{"compound": "Ta4Cr3C7", "space_group": "No. 146", "system": "120-degree spin ordering", "method": "DFT (LDA)", "mean density of states in a window of roughly ±0.4 eV centred on EF [states/eV per atom]": 0.449, "maximum local spin moment [Bohr magnetons]": 0.001}
{"compound": "BeCd3S4", "space_group": "No. 121", "system": "-1% [110] uniaxial strain", "method": "DFT-HSE06", "me* [m_e]": 0.21}
{"compound": "TiSOCl6", "space_group": "No. 2", "system": "(001) plane strained biaxially by -2%", "method": "rev-vdW-DF2", "theoretical band gap [eV]": 2.3}
{"compound": "PbCd2ZnSe4", "space_group": "No. 8", "system": "under biaxial strain of +1.6% in the (010) plane, other dimensions fixed", "method": "DFT-r2SCAN", "theoretical lowest direct bandgap [eV]": 1.359}